Simulation summary

YbAl2Si2 (#164)
functional: DFT (r2SCAN)
remark: doubtful
electronic density of states near the Fermi level (within about 0.2 eV): 1.914 states/eV per atom

Fe2Co2Al (R-3m)
functional: DFT (PBEsol)
electronic density of states near the Fermi level (within about 0.2 eV): 0.569 states/eV per atom
spin polarisation near the Fermi level: -23.47 %
maximum site-projected spin moment: 2.396 μB
magneto-crystalline anisotropy energy per atom (positive values indicate an easy axis): 0.088 meV/atom
E_MCA/V (easy axis positive): 1.266 MJ/m³
μ_orb of the most magnetic element: 0.051 μB

Ag3BiSe4 (#31), substitutional arsenic impurity at the selenium site (AsSe) (site 1 of 3), substituted fraction x = 1/16
functional: optB86b-vdW
remark: doubtful: it includes the strain energy of another functional's geometry
substitution energy E_sub: 0.69 eV

Li2BF5 (#70), substitutional germanium impurity at the boron site (GeB), substituted fraction x = 1/4
functional: PBEsol+D3
net magnetic moment of the simulation cell (spin only): 1 μB
maximum site-projected spin moment: 0.248 μB

IrCo4 (#139)
functional: DFT (r2SCAN)
remark: doubtful: it includes the strain energy of another functional's geometry
heat of formation: 0.06 eV/atom

Au8Ge(110) (#139), 12.3 Å thick film
functional: hybrid DFT (HSE06)
electronic density of states near the Fermi level (within about 0.2 eV): 0.223 states/eV per atom

Au7CuAl2 (#139)
functional: DFT (PBEsol)
remark: without LO-TO splitting
highest-frequency Γ mode without LO–TO splitting: 317 cm^-1

Zr2VCo2Cu (C2/m)
functional: PBEsol+SOC
remark: doubtful: it includes the strain energy of another functional's geometry
formation energy referenced to the R-3m phases of Zr2VCo3 and Zr2VCu3: 20.34 meV/atom

Hg3Zn5S6Se2 (P3m1), Au substituting for Hg (site 3 of 3), 1 in 9
functional: DFT (r2SCAN)
cell length a: 3.935 angstrom
c-axis lattice parameter: 26.68 angstrom
average nearest-neighbor distance at the 4-coordinate dopant site: 2.541 angstrom
atomic volume change ΔΩ/Ω0: -0.861 %

Co7Ga (#225), substitutional lead impurity at the gallium site (PbGa), substituted fraction x = 1/4
functional: MS-PBEl
electronic density of states near the Fermi level (within about 0.4 eV): 0.712 states/eV per atom
spin polarisation near the Fermi level: -41.22 %
net magnetic moment of the simulation cell (spin only): 44.17 μB
maximum site-projected spin moment: 1.635 μB

Ag2V3S6Te (#189), substitutional copper impurity at the silver site (Cu_Ag), substituted fraction x = 1/6
functional: DFT (r2SCAN)
cell length a: 5.525 angstrom
c-axis lattice parameter: 7.983 angstrom
average nearest-neighbor distance at the 2-coordinate dopant site: 2.447 angstrom
atomic volume change ΔΩ/Ω0: -0.883 %

RuRh2Pt(100) (#139), 3.8 Å thick film
functional: optB86b-vdW
electronic density of states near the Fermi level (within about 0.2 eV): 1.919 states/eV per atom